Computed values

According to DFT (r2SCAN), F interstitial migration in TiAl₃ [I4/mmm] (at the highest-energy saddle point for 3D diffusion, F coordinated by 1 Al and 2 Ti) has a lower vibrational energy ħω of F perpendicular to the migration path (host atoms fixed) of 45 meV and a higher vibrational energy ħω of F perpendicular to the migration path (host atoms fixed) of 62 meV.
At the DFT (r2SCAN) level, F trapped at a vacancy of Ru in RuAl [Pm-3m] (F next to 2 Al and 2 Ru) shows a F LVM energy (lowest of 3 modes, fixed host) of 22 meV, a ħω_2 of F in the frozen host (ω1 ≤ ω2 ≤ ω3) of 25 meV and a vibrational quantum hν of F in a rigid host (stiffest of three modes) of 33 meV.
According to DFT (r2SCAN), F interstitial migration in NbAl₃ [I4/mmm] ((001) in-plane diffusion, highest-lying saddle configuration, fluorine neighboured by 2 Al) has a lower vibrational energy ħω of F perpendicular to the migration path (host atoms fixed) of 15 meV and a higher vibrational energy ħω of F perpendicular to the migration path (host atoms fixed) of 77 meV.
According to DFT (r2SCAN), F in an interstitial position in W [Pm-3n] (lowest-energy site, F coordinated by 5 W) has a F LVM energy (lowest of 3 modes, fixed host) of 30 meV, a ħω_2 of F in the frozen host (ω1 ≤ ω2 ≤ ω3) of 60 meV and a vibrational quantum hν of F in a rigid host (stiffest of three modes) of 60 meV.
According to DFT (r2SCAN), F trapped at a vacancy of Cu in CuAl2 [I4/mcm] (F next to 2 Al) has a F LVM energy (lowest of 3 modes, fixed host) of 21 meV, a ħω_2 of F in the frozen host (ω1 ≤ ω2 ≤ ω3) of 25 meV and a vibrational quantum hν of F in a rigid host (stiffest of three modes) of 69 meV.
At the DFT (r2SCAN) level, one F atom captured by the Ti monovacancy in Ti₂N [P4₂/mnm] (fluorine with 5 Ti and 2 N in its coordination shell) shows a F LVM energy (lowest of 3 modes, fixed host) of 23 meV, a ħω_2 of F in the frozen host (ω1 ≤ ω2 ≤ ω3) of 33 meV and a vibrational quantum hν of F in a rigid host (stiffest of three modes) of 49 meV.
According to RPBE, F interstitial migration in Co [Fm-3m] (FM, at the highest saddle point for 3D diffusion, F coordinated by 7 Co) has a lower vibrational energy ħω of F perpendicular to the migration path (host atoms fixed) of 52 meV and a higher vibrational energy ħω of F perpendicular to the migration path (host atoms fixed) of 52 meV.
According to DFT (r2SCAN), F interstitial migration in Al₃Sc [Pm-3m] (at the highest-energy saddle point for 3D diffusion, F coordinated by 3 Al and 2 Sc) has a lower vibrational energy ħω of F perpendicular to the migration path (host atoms fixed) of 37 meV and a higher vibrational energy ħω of F perpendicular to the migration path (host atoms fixed) of 50 meV.
At the DFT (r2SCAN) level, one F atom captured by the Si monovacancy in Pd₂Si [P-62m] (the lowest of the inequivalent Si sites, F next to 1 Si, host Si displaced off the lattice sites) shows a F LVM energy (lowest of 3 modes, fixed host) of 23 meV, a ħω_2 of F in the frozen host (ω1 ≤ ω2 ≤ ω3) of 23 meV and a vibrational quantum hν of F in a rigid host (stiffest of three modes) of 49 meV.
According to DFT (r2SCAN), interstitial F in Ni3Si [Pm-3m] (most stable site, F next to 1 Si and 3 Ni) has a F LVM energy (lowest of 3 modes, fixed host) of 51 meV, a ħω_2 of F in the frozen host (ω1 ≤ ω2 ≤ ω3) of 51 meV and a vibrational quantum hν of F in a rigid host (stiffest of three modes) of 59 meV.
At the DFT (r2SCAN) level, F trapped at a vacancy of Pt in PtAl2 [Fm-3m] (F next to 2 Al) shows a F LVM energy (lowest of 3 modes, fixed host) of 18 meV, a ħω_2 of F in the frozen host (ω1 ≤ ω2 ≤ ω3) of 37 meV and a vibrational quantum hν of F in a rigid host (stiffest of three modes) of 38 meV.
At the DFT (r2SCAN) level, F trapped at a vacancy of Mo in Mo3Si [Pm-3n] (F next to 3 Mo and 3 Si) shows a F LVM energy (lowest of 3 modes, fixed host) of 29 meV, a ħω_2 of F in the frozen host (ω1 ≤ ω2 ≤ ω3) of 31 meV and a vibrational quantum hν of F in a rigid host (stiffest of three modes) of 44 meV.
At the DFT (r2SCAN) level, F trapped at a vacancy of Hf in HfN [Fm-3m] (F next to 3 Hf and 4 N) shows a F LVM energy (lowest of 3 modes, fixed host) of 40 meV, a ħω_2 of F in the frozen host (ω1 ≤ ω2 ≤ ω3) of 63 meV and a vibrational quantum hν of F in a rigid host (stiffest of three modes) of 63 meV.
According to DFT (r2SCAN), one F atom captured by the Al monovacancy in Ni₃Al [Pm-3m] (F coordination: 1 Al + 2 Ni, one Ni atom shifted from Ni site to Al site) (remark: run without spin, though r2SCAN would give the crystal moments) has a F LVM energy (lowest of 3 modes, fixed host) of 14 meV, a ħω_2 of F in the frozen host (ω1 ≤ ω2 ≤ ω3) of 25 meV and a vibrational quantum hν of F in a rigid host (stiffest of three modes) of 41 meV.
According to DFT (r2SCAN), F interstitial migration in AuAl₂ [Fm-3m] (highest saddle point along the three-dimensional migration path, F with 3 Al in its first coordination shell) has a lower vibrational energy ħω of F perpendicular to the migration path (host atoms fixed) of 25 meV and a higher vibrational energy ħω of F perpendicular to the migration path (host atoms fixed) of 39 meV.
According to DFT (r2SCAN), one F atom captured by the Rh monovacancy in RhAl [Pm-3m] (F coordinated by 2 Al) has a F LVM energy (lowest of 3 modes, fixed host) of 24 meV, a ħω_2 of F in the frozen host (ω1 ≤ ω2 ≤ ω3) of 26 meV and a vibrational quantum hν of F in a rigid host (stiffest of three modes) of 31 meV.
According to DFT (r2SCAN), F interstitial migration in CoAl [Pm-3m] (at the highest-energy saddle point for 3D diffusion, F coordinated by 2 Al and 3 Co) (remark: run without spin, though r2SCAN would give the crystal moments) has a lower vibrational energy ħω of F perpendicular to the migration path (host atoms fixed) of 38 meV and a higher vibrational energy ħω of F perpendicular to the migration path (host atoms fixed) of 76 meV.